First-principles data

r²SCAN run on Pd2Gd3 (space group No. 14) finished: average Bader volume of Gd = 21.7 Å3, average Bader volume of Pd = 28.7 Å3